Calculated properties

Crystal & Space group & System & Functional & Remark & Result \\
\hline
Ti2Ta2AlC3 & P3m1 & - & HSE03 & - & bulk modulus 220 GPa \\
Be4CdZn3Te8 & P3m1 & neutral vacancy on the Be sublattice (site 1 of 4), 48-atom cell & r2SCAN+rVV10 & doubtful: the moment doesn't fit the electron count, so bands are partly filled on this k-mesh & computed widest gap near the Fermi level 1.536 eV; computed gap between filled and empty levels 0.000 eV \\
KAgO2 & Pmmm & neutral vacancy on the O sublattice, 32-atom cell & r2SCAN meta-GGA & - & mean outward shift of the defect site's first shell of neighbours -0.011 Å; largest shift of a host atom 0.118 Å \\
La2TaNbO8 & C2 & - & SevenNet-0 (machine-learned potential) & - & volume 14.2 Å³ per atom \\
Sn2As2Te5 & P-3m1 & P-on-Te substitution (next to 3 As and 3 Sn), 1 in 20 & HSE06 hybrid DFT & - & computed widest gap near the Fermi level 0.301 eV; computed gap between filled and empty levels 0.000 eV \\
Ga3AlP3As & Pm & Hg-on-Al substitution, 1 in 4 & r2SCAN+rVV10+SOC & - & computed widest gap near the Fermi level 1.435 eV; computed gap between filled and empty levels 0.000 eV \\
BaSrGa4O8 & P-31m & neutral Li interstitial, 42-atom cell, from the pure elements & PBEsol+D3 & doubtful: it includes the strain energy of another functional's geometry & formation energy -0.04 eV \\
Ga2AlNP2 & Cm & In-on-Ga substitution (site 1 of 4), 1 in 12 & DFT (PBEsol) & - & substitution energy 0.34 eV \\